Computed values

## zinc-blende phase of Al0.67Sc0.33N in which calcium substitution for 12.5% of the cations is compensated by vacancies on 4.17% of the nitrogen sublattice, relaxed lattice parameters and positions (zero stress), one Al26Sc16Ca6N46 SQS, no configurational averaging
DFT-r2SCAN results
remark: not checked against measurements
lattice constant a: 4.643 Å

## gaseous Zn(SMe), name: (methanethiolato)zinc
ωB97X-D3(BJ) results
Hirshfeld charge on the Zn atom: 0.24 e
Hirshfeld charge on the methanethiolato ligand: -0.25 e
Hirshfeld spin population on the Zn atom: 0.77
Hirshfeld spin population on the methanethiolato ligand: 0.23

## an isolated pair of neutral H and Ar atoms, lowest electronic state found, relative to the separate atoms
scalar-relativistic ωB97M-V results
remark: not checked against measurements
interaction energy (2 Å apart): 0.464 eV
interaction energy (2.2 Å apart): 0.281 eV
interaction energy (2.4 Å apart): 0.171 eV
interaction energy (2.6 Å apart): 0.105 eV

## the reaction Ni(CH3CH(CH3)NC(CH3)NC(CH3)CH3)(iPr-amd)* → Ni(iPr-amd)* + CH3CH(CH3)NC(CH3)NC(CH3)CH3* on Al/Ni-terminated NiAl(110), iPr-amd: N,N'-diisopropylacetamidinate
r2SCAN+rVV10//rev-vdW-DF2 results
remark: this method puts whole depositions too far uphill
reaction energy (each species adsorbed separately): -0.30 eV